At the r2SCAN meta-GGA level, NiRuSi4 (P4/mmm, no. 123) (remark: doubtful: it includes the strain energy of another functional's geometry) shows an energy of mixing from NiSi2 and RuSi2 in the Fm-3m structure of -62.92 meV/atom.